compound; space group; case; functional; result
C10H10O2S2; C2/c; -0.75% biaxial strain in the (010) plane; rVV10; mean electron effective mass 2.61 m_e
chalcopyrite silver aluminium selenide; -; +1% biaxial strain in the (001) plane, other dimensions held; DFT (PBEsol); "energy relative to the unstrained cell 1.929 meV/atom; mean in-plane stress, positive in tension 1.290 GPa"
Cl6 K1 Na1 Sr2; R3; -; r2SCAN meta-GGA; volume 31.1 Å³/atom
Ba2 Ca1 Mn1 O6; Fm-3m; -; LAK; net magnetic moment 0.25 μB/atom
Hf1 O1 Ti3; Pm-3m; -; DFT-LDA; calculated band gap 0.00 eV
Fe3 Pt1; P4/mmm; -; PET-OMat-S (machine-learned potential); energy relative to the P2/m structure -12.33 meV/atom
Au3 Mg4; I4/mmm; +3.6% biaxial strain in the (110) plane; HSE06 hybrid DFT; calculated band gap 0.00 eV
Ba1 Bi1 O6 P1; P312; -; SevenNet-0 (machine-learned potential); formation energy -1.77 eV/atom